When WMo3STe7 (space group Pm) is calculated with DFT-LDA, the DOS within ~0.4 eV of E_F is 0.352 states/eV per atom.
We ran GGA-PBEsol on V_{K}^× in KFeF3 (potassium iron(II) fluoride) (space group I4/mcm) (30-site supercell) and found that its DOS within ~0.4 eV of E_F is 0.643 states/eV per atom, its spin polarization near the Fermi level is -99.99 %, its total spin moment per cell is 25 μB and its maximum atom-resolved spin moment is 3.489 μB.
When TiTaNbSi6 (space group P2) is calculated with r2SCAN meta-GGA, the DOS within ~0.4 eV of E_F is 0.252 states/eV per atom.
When H_{i}^× in NiAl2 (space group P-3m1) (27-site supercell) is calculated with WC, the DOS within ~0.4 eV of E_F is 0.406 states/eV per atom.